Simulation summary

| Crystal | Theory | Remark | Result |
|---|---|---|---|
| amorphous Ga28Ge22Sb5Se45 | r2SCAN | a learned potential made the glass | low-frequency dielectric constant 18.8 |
| amorphous SiAlOxNy (Si:Al = 69:31, O:N = 35:65) | r2SCAN with HSE06's shift | a learned potential made the glass | calculated E_Tauc 4.94 eV; index of refraction (n) for 633 nm light 1.889 |
| amorphous Al0.47Si0.35Y0.18O1.675 | a learned potential | - | density (d) 3.093 g/cc; atomic number density ρ0 76.30 atoms/nm³; mean coordination number (CN) of cations 4.612 |
| amorphous SiZrYOxNy (Si:Zr:Y = 67:17:16, O:N = 67:33) | r2SCAN with HSE06's shift | a learned potential made the glass | calculated E_Tauc 4.10 eV; index of refraction (n) for 633 nm light 1.885 |